Calculated properties

GaAl2N3 in P3m1, In substituting for Ga (site 2 of 2), 1 in 8
functional: PET-OMAD-S+D3(BJ) (machine-learned potential)
substitution energy: 1.87 eV

Ta3CN2 in Cm, Ti substituting for Ta (6-fold site), 1 in 18
functional: PET-OMat-S (machine-learned potential)
substitution energy: -0.35 eV

AlGa₃As₄ in Amm2, orthorhombic, Bi_As (next to 4 Ga), 1 in 16
functional: LAK
remark: doubtful: it includes the strain energy of another functional's geometry
substitution energy: 1.45 eV

Sn₃Si₅ in P3m1, trigonal, Ga_Si (site 4 of 5), 1 in 20
functional: DFT-LDA
remark: doubtful: it includes the strain energy of another functional's geometry
substitution energy: -0.03 eV